At the WC level, cubic IrW (Pm-3m, cubic) shows a density of states within about 0.2 eV of the Fermi level of 1.605 states/eV per atom and a mean Fermi velocity of 4.452 10⁵ m/s.
According to PBE, hexagonal PtNi3 (P-6m2, hexagonal) has a density of states within about 0.2 eV of the Fermi level of 2.061 states/eV per atom, a mean Fermi velocity of 1.915 10⁵ m/s, a spin polarisation near the Fermi level of -81.14 %, a largest spin moment on one atom of 0.736 μB, a Drude plasma energy (mean over directions) of 5.969 eV and a Drude plasma energy (in the basal plane) of 6.236 eV.
According to r²SCAN, hexagonal OsBC (P-6m2, hexagonal) has a density of states within about 0.2 eV of the Fermi level of 0.640 states/eV per atom and a mean Fermi velocity of 5.541 10⁵ m/s.
According to optB88-vdW, rhombohedral Cu6Pt (R-3m, rhombohedral) (ε_biax = -3% in the (0001) plane, all other strains zero) has a density of states within about 0.2 eV of the Fermi level of 0.303 states/eV per atom.